Calculated properties

Br3 C1 Ce4 I2 (C2/m) | r2SCAN+U | ΔEf: -1.57 eV atom⁻¹